{"compound": "Li3RhNp2Se6", "space_group": "No. 12", "method": "r2SCAN", "spin splitting between the valence band edges [eV]": 1.07, "CBM offset between the two spin channels [eV]": 0.16}
{"compound": "Hf2CrIr", "space_group": "No. 123", "method": "r2SCAN", "Hf magnetic moment [Bohr magnetons]": -0.15, "Cr magnetic moment [Bohr magnetons]": 1.49, "Ir magnetic moment [Bohr magnetons]": 0.05}
{"compound": "Y3FeAl3Ge2", "space_group": "No. 189", "method": "r2SCAN", "D(E_F) [per eV per atom]": 0.094}
{"compound": "Mg3Pd4Ga4", "space_group": "No. 71", "method": "r2SCAN", "Pd-4d N(E_F) per eV per Pd atom": 0.15, "Ga-4s N(E_F) per eV per Ga atom": 0.096, "Ga-4p N(E_F) per eV per Ga atom": 0.41}
{"compound": "Ba2MnS3F2", "space_group": "Pnma", "method": "r2SCAN", "Pugh's ratio B/G": 3.57, "longitudinal sound velocity [km/s]": 3.75, "transverse wave speed c_T [km/s]": 1.69, "v_m [km/s]": 1.91, "Debye temperature [K]": 201, "minimum phonon thermal conductivity [W/(m·K)]": 0.49}
{"compound": "La3FeSn", "space_group": "No. 221", "method": "r2SCAN", "electron occupation of the 5d subshell per lanthanum atom": 2.2, "E_F-referenced center of mass of the occupied La 5d partial DOS [eV]": -1.93, "electron occupation of the 4f subshell per lanthanum atom": 0.2, "E_F-referenced center of mass of the occupied La 4f partial DOS [eV]": -1.32, "electron occupation of the 3d subshell per iron atom": 7.0, "E_F-referenced center of mass of the occupied Fe 3d partial DOS [eV]": -1.86}
{"compound": "La3Fe13B2", "space_group": "No. 191", "method": "r2SCAN", "B-site V_zz [×10²¹ V/m²]": -0.43, "EFG asymmetry parameter η at the B site": 0.00, "magnitude of C_Q(B) [MHz]": 0.425, "position of the highest-frequency peak in the boron NQR spectrum [MHz]": 0.212}
{"compound": "Sn4TeSe4", "space_group": "No. 87", "method": "r2SCAN+rVV10", "electron occupation of the 5s subshell per tin atom": 1.7, "E_F-referenced center of mass of the occupied Sn 5s partial DOS [eV]": -6.27, "electron occupation of the 5p subshell per tin atom": 1.9, "electron occupation of the 5s subshell per tellurium atom": 1.8, "E_F-referenced center of mass of the occupied Te 5s partial DOS [eV]": -10.99, "electron occupation of the 5p subshell per tellurium atom": 4.4}
{"compound": "Y2NiN2", "space_group": "No. 139", "method": "r2SCAN", "ħω_p [eV]": 1.61, "Fermi-surface rms average of v_F [×10⁵ m/s]": 3.49, "ρ_0 × λ [×10⁻¹⁶ Ω m²]": 72.4, "minimum plasma frequency [eV]": 1.20, "ω_p,max [eV]": 2.21, "resistivity–mean free path product along the best axis [×10⁻¹⁶ Ω m²]": 40.5}
{"compound": "Y2Ag2Se3S", "space_group": "No. 8", "method": "r2SCAN", "average Bader volume of Ag [Å^3]": 21.1, "average Bader volume of Y [Å^3]": 14.9, "average Bader volume of Se [Å^3]": 30.5, "average Bader volume of S [Å^3]": 27.6}
{"compound": "Rh2FeGa", "space_group": "No. 225", "method": "r2SCAN", "minimum Rh–Fe interatomic distance [angstrom]": 2.59, "minimum Rh–Ga interatomic distance [angstrom]": 2.59}
{"compound": "Ba11Ta6S26", "space_group": "P1", "method": "r2SCAN+rVV10", "VB1–VB2 splitting [eV]": 0.09}